{"compound": "clean (0001) surface of ruthenium", "system": "reaction C6H6 → C6H5* + H* (by C-H scission), 1.01 nm² cell", "method": "r2SCAN+rVV10", "qB(reacting Ru, TS) from Bader charge analysis [e]": 0.10, "qB(reacting C, TS) from Bader charge analysis [e]": -0.23, "qB(reacting H, TS) from Bader charge analysis [e]": -0.05}